Computed values

crystal	space group	case	method	remark	result
PdNiZnIn	F-43m	-	DFT-LDA	-	N(E) within ~0.2 eV of E$_{F}$ 0.472 states/eV per atom; average electron speed at the Fermi level 7.403 10⁵ m/s
rhombohedral calcium metagermanate	R$\bar{3}$, rhombohedral	-	HSE06 hybrid DFT	-	computed maximum gap around the Fermi energy 5.726 eV; computed energy gap between occupied and unoccupied states 5.726 eV
trigonal InGa$_{5}$As$_{4}$Sb$_{2}$	P3m1, trigonal	neutral arsenic-on-gallium antisite defect (site 2 of 5), 36-atom supercell, elemental reference states	MS0	doubtful: it includes the strain energy of another functional's geometry	formation enthalpy 1.7 eV
Fe2Co3Pd3	P-4m2	neutral Fe-on-Pd antisite (next to 4 Co, 4 Fe and 4 Pd), 32-atom cell, from the pure elements	DFT (PBEsol)	-	formation enthalpy 0.3 eV
rhombohedral Na$_{2}$TiTeO$_{6}$	R$\bar{3}$, rhombohedral	(11$\bar{2}$0)-oriented surface, 10.8 Å thick film	HISS	-	ionization potential 8.5 eV
tetragonal ordered In$_{0.8}$Al$_{0.2}$Sb	I$\bar{4}$, tetragonal	neutral aluminum vacancy, 40-atom host supercell	rVV10	-	computed energy gap between occupied and unoccupied states 0.000 eV
monoclinic BiIn$_{2}$GaS$_{6}$	P2$_{1}$/m, monoclinic	(0 1 0)-oriented surface, 3.8 Å thick film	HSE06 hybrid DFT	-	computed bandgap 3.3 eV
rhombohedral ordered Cd$_{0.6}$Hg$_{0.4}$Se$_{0.2}$Te$_{0.8}$	R3m, rhombohedral	(11$\bar{2}$0)-oriented surface, 9.1 Å thick film	rVV10	-	computed bandgap 0.9 eV
orthorhombic UCoGe	Pnma, orthorhombic	(0 1 0)-oriented surface, 8.7 Å thick film	r2SCAN meta-GGA	doubtful: it includes the strain energy of another functional's geometry	E$_{surf}$ 1.5 J m-2
orthorhombic ScFe$_{2}$SiC	Cmcm, orthorhombic	-	rev-vdW-DF2	-	N(E) within ~0.4 eV of E$_{F}$ 0.852 states/eV per atom
tetragonal NbW$_{5}$Mo$_{2}$	I4/mmm, tetragonal	scandium replacing niobium, 1/4 substitution	optPBE-vdW	-	N(E) within ~0.4 eV of E$_{F}$ 0.461 states/eV per atom
cubic Nb$_{4}$InTe$_{4}$Se$_{4}$	F$\bar{4}$3m, cubic	neutral niobium vacancy, 52-atom supercell, elemental reference states	r2SCAN+SOC	doubtful: it includes the strain energy of another functional's geometry	formation enthalpy 2.6 eV